beta-N4Si3, Ti(Si)–P(Si), 0 charge state, S = 1/2, symmetry close to C1; HSE; total nitrogen spin population: 0.10 electrons; total phosphorus spin population: 0.01 electrons; total silicon spin population: 0.06 electrons; total titanium spin population: 0.83 electrons
N2OSi2 (No. 36), N(O)–N(O), -1 charge state, S = 1/2, symmetry close to Cs; r2SCAN on HSE06 geometries (remark: this charge is never the stable one); total nitrogen spin population: 0.98 electrons; total oxygen spin population: 0.01 electrons; total silicon spin population: 0.00 electrons